Compound  Case  Functional  Remark  Result
amorphous In-Zn-O with In:Zn = 5:1  In atom (bonded to 6 O at 2.08 to 2.53 Å), sample 6, generated by quenching, no defect introduced  r2SCAN meta-GGA  such values missed their lab check, which had only other elements; a learned potential made the glass  ¹¹⁵In NMR quadrupolar coupling parameter C_Q 332 MHz; η (EFG) 0.43
amorphous In-Ga-O with In:Ga = 3:1  In atom (bonded to 5 O at 2.07 to 2.13 Å), sample 6, generated by quenching, no defect introduced  r2SCAN meta-GGA  such values missed their lab check, which had only other elements; a learned potential made the glass  ¹¹⁵In NMR quadrupolar coupling parameter C_Q 236 MHz; η (EFG) 0.76
amorphous In-Ga-O with In:Ga = 1:1  In atom (bonded to 5 O and 1 H; to 5 O without the defect; 1.94 Å from the defect) at an O vacancy holding two H (charge 0; as two H on metals; the missing O was bonded to 2 In and 2 Ga; nearest metals Ga at 2.2 Å, Ga at 2.2 Å, In at 2.3 Å, In at 2.8 Å and In at 3.4 Å)  r2SCAN meta-GGA  such values missed their lab check, which had only other elements; a learned potential made the glass; the sign means little, as η is near 1  ¹¹⁵In NMR quadrupolar coupling parameter C_Q 123 MHz; η (EFG) 0.99
amorphous In-Zn-O with In:Zn = 2:1  In atom (bonded to 4 O and 1 H; to 5 O without the defect; 2.03 Å from the defect) at an O vacancy holding one H (charge +1; as H on metal; the missing O was bonded to 3 In and 1 Zn; nearest metals In at 2.1 Å, Zn at 2.4 Å, In at 2.6 Å, In at 2.7 Å and In at 3.0 Å)  LAK on r2SCAN geometries  such values missed their lab check, which had only other elements; a learned potential made the glass; includes a lasting rearrangement of the glass  ¹¹⁵In NMR quadrupolar coupling parameter C_Q -162 MHz
amorphous 1:2:1 indium-gallium-zinc oxide  In atom (bonded to 5 O; to 6 O without the defect; 2.41 Å from the defect) at an O vacancy (charge 0; the missing O was bonded to 2 In and 1 Ga; nearest metals Zn at 1.5 Å, Ga at 1.8 Å, In at 2.2 Å, In at 2.4 Å and In at 3.7 Å)  r2SCAN meta-GGA  such values missed their lab check, which had only other elements; a learned potential made the glass  ¹¹⁵In NMR quadrupolar coupling parameter C_Q -55 MHz; η (EFG) 0.84
amorphous 2:1:3 indium-gallium-zinc oxide  In atom (bonded to 5 O; 3.74 Å from the defect) at interstitial H (charge +1; as a hydroxyl; nearest metals Zn at 2.2 Å, Zn at 2.4 Å, Zn at 2.4 Å, Zn at 2.5 Å and Zn at 3.2 Å)  LAK on r2SCAN geometries  such values missed their lab check, which had only other elements; a learned potential made the glass; includes a lasting rearrangement of the glass  ¹¹⁵In NMR quadrupolar coupling parameter C_Q 212 MHz
amorphous InGaZnO4 quenched at 3 K/ps  In atom (bonded to 5 O; 3.66 Å from the defect) at an O vacancy (charge +2; the missing O was bonded to 1 Ga and 2 Zn; nearest metals Zn at 2.1 Å, Ga at 2.1 Å, Zn at 2.9 Å, In at 2.9 Å and Ga at 3.1 Å)  r2SCAN meta-GGA  such values missed their lab check, which had only other elements; a learned potential made the glass; includes a lasting rearrangement of the glass  ¹¹⁵In NMR quadrupolar coupling parameter C_Q 263 MHz; η (EFG) 0.75
non-crystalline In2O3  In atom (bonded to 6 O; to 5 O without the defect; 2.83 Å from the defect) at interstitial H (charge -1; as a hydroxyl; nearest metals In at 2.5 Å, In at 2.6 Å, In at 2.8 Å, In at 2.8 Å and In at 3.0 Å)  HSE06 on r2SCAN geometries  such values missed their lab check, which had only other elements; a learned potential made the glass; it may ionize in a larger cell; metals trap two of the electrons, and in HSE06 such forms are almost never as stable as charge +1; includes a lasting rearrangement of the glass  ¹¹⁵In NMR quadrupolar coupling parameter C_Q 325 MHz
amorphous In-Zn-O with In:Zn = 1:2  In atom (bonded to 6 O; 3.68 Å from the defect) at an O vacancy (charge 0; the missing O was bonded to 1 In and 3 Zn; nearest metals Zn at 1.6 Å, In at 1.6 Å, Zn at 2.2 Å, Zn at 2.8 Å and In at 3.3 Å)  r2SCAN meta-GGA  such values missed their lab check, which had only other elements; a learned potential made the glass; it may ionize in a larger cell  ¹¹⁵In NMR quadrupolar coupling parameter C_Q -101 MHz; η (EFG) 0.80
amorphous 4:2:3 indium-gallium-zinc oxide  In atom (bonded to 5 O; 3.19 Å from the defect) at an O vacancy with one H 2.8 Å away (charge -1; as H on metal; the missing O was bonded to 3 In; the metals nearest to the vacant site are In at 1.9 Å, In at 2.0 Å, In at 2.5 Å, In at 3.1 Å and In at 3.2 Å)  LAK on r2SCAN geometries  such values missed their lab check, which had only other elements; a learned potential made the glass; metals trap two of the electrons, and in HSE06 such forms are almost never as stable as charge +1  ¹¹⁵In NMR quadrupolar coupling parameter C_Q 85 MHz
amorphous 5:1:6 indium-gallium-zinc oxide  In atom (bonded to 5 O; 3.78 Å from the defect) at an O vacancy holding one H (charge -1; as H on metal; the missing O was bonded to 4 Zn; nearest metals Zn at 1.8 Å, Zn at 1.9 Å, Zn at 2.1 Å, Zn at 2.1 Å and Ga at 3.5 Å)  LAK on r2SCAN geometries  such values missed their lab check, which had only other elements; a learned potential made the glass; it may ionize in a larger cell; metals trap two of the electrons, and in HSE06 such forms are almost never as stable as charge +1  ¹¹⁵In NMR quadrupolar coupling parameter C_Q -230 MHz
amorphous 2:3:1 indium-gallium-zinc oxide  In atom (bonded to 5 O; 3.92 Å from the defect) at an O vacancy holding one H (charge -1; as H on metal; the missing O was bonded to 2 In, 1 Ga and 1 Zn; nearest metals In at 1.7 Å, Zn at 2.2 Å, Ga at 2.3 Å, In at 3.1 Å and Ga at 3.4 Å)  LAK on r2SCAN geometries  such values missed their lab check, which had only other elements; a learned potential made the glass; it may ionize in a larger cell; metals trap two of the electrons, and in HSE06 such forms are almost never as stable as charge +1  ¹¹⁵In NMR quadrupolar coupling parameter C_Q 178 MHz
amorphous 3:1:2 indium-gallium-zinc oxide  In atom (bonded to 6 O; 2.96 Å from the defect) at interstitial H (charge -1; as a hydroxyl; nearest metals Ga at 2.3 Å, Zn at 2.6 Å, In at 2.7 Å, Ga at 2.8 Å and In at 2.8 Å)  LAK on r2SCAN geometries  such values missed their lab check, which had only other elements; a learned potential made the glass; it may ionize in a larger cell; metals trap two of the electrons, and in HSE06 such forms are almost never as stable as charge +1  ¹¹⁵In NMR quadrupolar coupling parameter C_Q -120 MHz
amorphous In-Ga-O with In:Ga = 2:1  In atom (bonded to 5 O; to 6 O without the defect; 2.65 Å from the defect) at an O vacancy (charge +2; the missing O was bonded to 2 In and 1 Ga; nearest metals Ga at 2.6 Å, In at 2.6 Å, In at 2.8 Å, In at 3.2 Å and In at 3.4 Å)  HSE06 on r2SCAN geometries  such values missed their lab check, which had only other elements; a learned potential made the glass; includes a lasting rearrangement of the glass  ¹¹⁵In NMR quadrupolar coupling parameter C_Q 277 MHz
amorphous 1:1:2 indium-gallium-zinc oxide  In atom (bonded to 4 O; to 5 O without the defect; 3.94 Å from the defect) at interstitial H (charge -1; as H on metal; nearest metals Ga at 1.6 Å, In at 2.2 Å, Zn at 2.6 Å, Zn at 2.7 Å and Ga at 3.6 Å)  HSE06 on r2SCAN geometries  such values missed their lab check, which had only other elements; a learned potential made the glass; usually not the lowest form at this charge; includes a lasting rearrangement of the glass  ¹¹⁵In NMR quadrupolar coupling parameter C_Q -305 MHz
amorphous 1:3:6 indium-gallium-zinc oxide  In atom (neighbours O at 2.10, 2.11, 2.15 and 2.19 Å; H at 1.90 Å; nearest metal Zn at 3.22 Å; 1.9 Å from the defect) at an O vacancy holding two H (charge +2; as one H on metal and a hydroxyl; the missing O was bonded to 3 In and 1 Zn; nearest metals In at 2.2 Å, In at 2.4 Å, Zn at 2.5 Å, In at 3.1 Å and In at 3.2 Å)  LAK on r2SCAN geometries  such values missed their lab check, which had only other elements; a learned potential made the glass; the sign means little, as η is near 1  ¹¹⁵In NMR quadrupolar coupling parameter C_Q -158 MHz; η (EFG) 0.92
amorphous In-Ga-Zn oxide (In:Ga:Zn = 3:1:1)  In atom (with a share of the trapped electrons; neighbours O at 2.10, 2.16, 2.21, 2.32 and 2.43 Å; nearest metal In at 2.93 Å; 2.58 Å from the defect) at interstitial H (charge -1; as a hydroxyl; nearest metals Ga at 2.5 Å, In at 2.6 Å, In at 2.6 Å, Ga at 2.6 Å and In at 3.1 Å)  r2SCAN meta-GGA  such values missed their lab check, which had only other elements; a learned potential made the glass; metals trap two of the electrons, and in HSE06 such forms are almost never as stable as charge +1  ¹¹⁵In NMR quadrupolar coupling parameter C_Q 247 MHz; η (EFG) 0.51
amorphous In-Ga oxide (In:Ga = 1:2)  In atom (bonded to 5 O; 3.67 Å from the defect) at interstitial H (charge -1; as a hydroxyl; nearest metals Ga at 2.3 Å, Ga at 2.4 Å, Ga at 2.6 Å, Ga at 3.0 Å and In at 3.3 Å)  r2SCAN meta-GGA  such values missed their lab check, which had only other elements; a learned potential made the glass; metals trap two of the electrons, and in HSE06 such forms are almost never as stable as charge +1  ¹¹⁵In NMR quadrupolar coupling parameter C_Q 202 MHz; η (EFG) 0.78
amorphous 4:1:1 indium-gallium-zinc oxide  In atom (bonded to 6 O at 2.10 to 2.28 Å), sample 7, generated by quenching, no defect introduced  r2SCAN meta-GGA  such values missed their lab check, which had only other elements; a learned potential made the glass  ¹¹⁵In NMR quadrupolar coupling parameter C_Q -247 MHz; η (EFG) 0.67
amorphous In-Ga-Zn oxide (In:Ga:Zn = 3:2:1)  In atom (bonded to 5 O at 2.08 to 2.16 Å), defect-free, quenched sample 6  r2SCAN meta-GGA  such values missed their lab check, which had only other elements; a learned potential made the glass  ¹¹⁵In NMR quadrupolar coupling parameter C_Q -126 MHz; η (EFG) 0.79
amorphous 5:1:3 indium-gallium-zinc oxide  In atom (bonded to 5 O; 3.83 Å from the defect) at interstitial H (charge +1; as a hydroxyl; nearest metals Zn at 2.4 Å, Zn at 2.5 Å, Zn at 2.5 Å, In at 2.6 Å and In at 2.7 Å)  r2SCAN meta-GGA  such values missed their lab check, which had only other elements; a learned potential made the glass; the structure isn't a minimum in HSE06; includes a lasting rearrangement of the glass; the sign means little, as η is near 1  ¹¹⁵In NMR quadrupolar coupling parameter C_Q -272 MHz; η (EFG) 0.98
amorphous 10:1:1 indium-gallium-zinc oxide  In atom (bonded to 5 O; 2.98 Å from the defect) at an O vacancy holding two H (charge 0; as two H on metals; the missing O was bonded to 2 In and 1 Ga; nearest metals In at 1.8 Å, In at 2.1 Å, Ga at 2.9 Å, In at 3.2 Å and In at 3.5 Å)  HSE06 on r2SCAN geometries  such values missed their lab check, which had only other elements; a learned potential made the glass  ¹¹⁵In NMR quadrupolar coupling parameter C_Q 248 MHz
amorphous In-Ga-Zn oxide (In:Ga:Zn = 2:1:1)  In atom (bonded to 6 O at 2.05 to 2.53 Å), defect-free, quenched sample 8  r2SCAN meta-GGA  such values missed their lab check, which had only other elements; a learned potential made the glass  ¹¹⁵In NMR quadrupolar coupling parameter C_Q 360 MHz; η (EFG) 0.73
amorphous 2:1:2 indium-gallium-zinc oxide  In atom (bonded to 5 O; 3.23 Å from the defect) at interstitial H (charge -1; as a hydroxyl; nearest metals In at 2.6 Å, In at 2.7 Å, Ga at 2.7 Å, In at 2.8 Å and In at 3.0 Å)  r2SCAN meta-GGA  such values missed their lab check, which had only other elements; a learned potential made the glass; it may ionize in a larger cell; metals trap two of the electrons, and in HSE06 such forms are almost never as stable as charge +1; includes a lasting rearrangement of the glass  ¹¹⁵In NMR quadrupolar coupling parameter C_Q -209 MHz; η (EFG) 0.69
amorphous In-Zn oxide (In:Zn = 1:1)  In atom (bonded to 6 O at 2.10 to 2.27 Å), defect-free, quenched sample 5  HSE06 on r2SCAN geometries  such values missed their lab check, which had only other elements; a learned potential made the glass  ¹¹⁵In NMR quadrupolar coupling parameter C_Q -122 MHz
amorphous In-Zn-O with In:Zn = 1:3  In atom (bonded to 6 O; 3.46 Å from the defect) at interstitial H (charge -1; as H on metal; nearest metals Zn at 1.6 Å, Zn at 1.7 Å, Zn at 2.0 Å, Zn at 2.6 Å and Zn at 3.4 Å)  HSE06 on r2SCAN geometries  such values missed their lab check, which had only other elements; a learned potential made the glass; usually not the lowest form at this charge; the sign means little, as η is near 1  ¹¹⁵In NMR quadrupolar coupling parameter C_Q 244 MHz
amorphous In-Zn oxide (In:Zn = 1:5)  In atom (bonded to 6 O; 3.60 Å from the defect) at an O vacancy holding one H (charge +1; as H on metal; the missing O was bonded to 4 Zn; nearest metals Zn at 1.9 Å, Zn at 2.0 Å, Zn at 2.0 Å, Zn at 2.6 Å and In at 3.0 Å)  HSE06 on r2SCAN geometries  such values missed their lab check, which had only other elements; a learned potential made the glass  ¹¹⁵In NMR quadrupolar coupling parameter C_Q -106 MHz